Simulation summary

Within r2SCAN meta-GGA, ordered LaSe0.75S1.25 [P1, no. 1] is found to have a mixing enthalpy with respect to P21/c LaSe2 and P21/c LaS2 of 10.79 meV per atom. ordered LaSe1.75S0.25 [P1, no. 1] was studied in MS1 (remark: doubtful: it includes the strain energy of another functional's geometry), where its mixing enthalpy with respect to P21/c LaSe2 and P21/c LaS2 equals -2.423 meV per atom.